Computed values

Compound, Method, Remark, 0 K thermochemical threshold energy [eV]
the gas-phase dissociative electron attachment e⁻ + SiH2(NH2)2 → SiH(NH2)2⁻ + H, CCSD(T)//ωB97X-D3(BJ), not checked against measurements, 3.14
the gas-phase dissociative electron attachment e⁻ + HfMe(NMe2)2 → HfMe(NMe2)⁻ + NMe2, B2GP-PLYP-D3(BJ)//ωB97X-D3(BJ), not checked against measurements, 3.80